First-principles data

| crystal | case | method | remark | result |
|---|---|---|---|---|
| reaction CH2* + O* → CH* + OH* on the Rh(211) surface | - | harmonic transition-state theory on RPBE//rev-vdW-DF2 | - | log10 of the forward rate constant in s⁻¹ (200 °C, per site at unit coverages) 0.4; log10 of the forward rate constant in s⁻¹ (300 °C, per site at unit coverages) 2.4; log10 of the forward rate constant in s⁻¹ (400 °C, per site at unit coverages) 3.9; log10 of the backward rate constant in s⁻¹ (300 °C, per site at unit coverages) -1.0 |
| hydroxylated α-Al2O3(0001), with 15.3 bridging OH per nm² | reaction O-H* + (O)2MoF4* → (O)3MoF3* + HF (later ligand exchange; following O-H* + MoF6 → O-MoF5* + HF and then O-H* + O-MoF5* → (O)2MoF4* + HF; the grafted Mo is bonded to two O and one OH of the surface), 1.37 nm² cell | rev-vdW-DF2//r²SCAN+rVV10 | r2SCAN+rVV10 missed its lab check on barriers | activation barrier 0.67 eV; reverse barrier (from the adsorbed products) 0.43 eV; overall barrier (largest rise from any state to a later one, desorption included) 0.86 eV |
| (2,4-dimethylpentadienyl)(ethylcyclopentadienyl)ruthenium adsorbed on bare Co(0001) | coverage 0.68 per nm², reacted: split into RuC14H19 (on Co) and H (on Co), 1 Ru-C and 1 C-H bonds opened | vdW-DF2 | the same calculation in r2SCAN+rVV10 missed its lab check; other products may be lower | reactive adsorption energy from the gas (negative if exothermic) -0.14 eV |
| otherwise hydrogen-terminated silicon (001)-(2×1) with one phosphorus atom in the nearest equivalent top site not bonded to the reaction site | reaction Si2H6(g) → SiH3* + SiH3* (dissociative adsorption) at the two atoms of one dimer (bare Si and bare Si), no H on P, 2.36 nm² cell | HSE06-D3(BJ)//r²SCAN+rVV10 | not checked against measurements | adsorption energy before reaction (negative if bound) -0.65 eV; reaction energy (from the separated reactants to the product) -2.89 eV |
| gas-phase dissociative ionization e⁻ + GeMeEt → GeEt⁺ + CH3 + 2 e⁻ | - | ωB97M-V//ωB97X-D3(BJ) | not checked against measurements | thermochemical threshold energy at 0 K 9.48 eV |
| F/Si(100)-(2×1) (1 ML, one F per dimer atom) | N atom (in C5H5N; bonded to 2 C, and to Si of the surface) of reacted pyridine (inserted into a surface Si-Si bond), coverage 0.85 per nm² | HSE06 ΔSCF on r²SCAN+rVV10 geometries | other products may be lower | core-level N 1s binding energy (from the vacuum level of the adsorbate-free surface, calibrated to one measured line) 404.78 eV |
| solution-phase reaction H2O + GeF(SiH3)3 → GeF(OH)(SiH3)2 + SiH4 (solvent: water) | undissociated molecules at 1 mol/L in pure water, no explicit solvent | PBE0-D3(BJ)/SMD//B3LYP-D4 | checked against only a few measurements | Gibbs energy of reaction at 25 °C -9.4 kJ/mol |
| clean rutile SnO2(110) surface | ligand transfer O* + SF4 → O-SF3* + F*, which hands F to a top Sn atom (originally bonded to 5 O), 1.29 nm² cell | r²SCAN+rVV10 | not checked against measurements; no saddle was found; sensitive to the slab's thickness | activation barrier (from the start of the path) 0.00 eV |
| fcc Cu(100) under a thin melt-quenched Al layer | layer of 26 atoms per nm², mean of 2 samples, 102 Å² surface cell | r²SCAN | not checked against measurements; a learned potential made the layer; so thin a layer can crystallize, which makes the result depend on the cell | fraction of reflected electrons that keep their in-plane wavevector 0.69; fraction of electrons reflected into another band 0.00 |
| bare Ru(0001) versus amorphous SiO2 with 4.1 OH per nm² | initial uptake of bis(2,4-dimethylpentadienyl)ruthenium after the inhibitor bis(dimethylamino)dimethylsilane (100 Pa; a layer with a one-molecule gap in each cell wherever it stays), precursor at 10 Pa | transition-state theory on optB88-vdW//r²SCAN+rVV10 (no better than guessing on published processes) | r2SCAN+rVV10 missed its lab check on sticking probabilities; first steps on ideal surfaces, not a film's selectivity; one patch of a glass that a learned potential made; the slab has a lower form; this approach missed its lab check on selectivity; uptake on Ru(0001) may be too high; uptake on SiO2 may be too high | log10 of the uptake rate on Ru(0001) over that on SiO2 (150 °C) 8.1; log10 of the uptake rate on Ru(0001) over that on SiO2 (250 °C) 7.3; log10 of the uptake rate on Ru(0001) over that on SiO2 (350 °C) 6.3 |
| amorphous oxide with a metal composition of In:Ga:Zn = 5:1:6 | Zn atom (bonded to 4 O at 1.92 to 2.03 Å), defect-free, quenched sample 4 | r²SCAN with semicore states | such values missed their lab check; a learned potential made the glass | quadrupole coupling C_Q of ⁶⁷Zn 16.7 MHz |
| SiCl3CH3* → CH3* + SiCl3* on Si-terminated TaSi2(10-12) | - | r²SCAN+rVV10//rev-vdW-DF2 | not checked against measurements | reaction energy (each species adsorbed separately) -0.51 eV |
| amorphous In-Ga-Zn oxide (In:Ga:Zn = 2:1:1) | In atom (neighbours O at 2.08, 2.12, 2.18, 2.30, 2.31 and 2.36 Å; nearest metal Ga at 3.01 Å; 2.6 Å from the defect) at interstitial H (charge +1; as a hydroxyl; nearest metals In at 2.6 Å, In at 2.8 Å, Ga at 2.8 Å, In at 2.9 Å and Ga at 3.1 Å) | HSE06 ΔSCF on r²SCAN geometries | not checked against measurements; a learned potential made the glass; without the cell's charged background, about 0.2 eV higher per unit of positive charge | core-level In 3d binding-energy shift (relative to its element's mean in the defect-free film) 0.63 eV |
| CH2CO adsorbed on the Mo(110) surface | - | RPBE//rev-vdW-DF2 | the same calculation in rev-vdW-DF2 missed its lab check | adsorption energy (negative if bound) -1.85 eV; formation energy (against CH4(g), H2O(g) and H2(g)) 2.10 eV |
| antiparallel bilayer of BN in Ab Ba stacking | sites lettered from the bottom, anions in capitals | LDA | not checked against measurements | valence band maximum relative to the vacuum above -6.114 eV; conduction band minimum relative to the vacuum above -1.812 eV |
| gaseous Mo(MeCp)2⁻ | doublet, anion of: bis(methylcyclopentadienyl)molybdenum | ωB97X-D3(BJ) | - | shortest Mo-C distance (center to ligand) 2.242 Å; longest Mo-C distance (center to ligand) 2.252 Å; MeCp-Mo-MeCp angle 179 degrees |